* trigonal TiSi5C6 in No. 157: GFN1-xTB (tight binding) cell volume per atom 11.4 Å³ per atom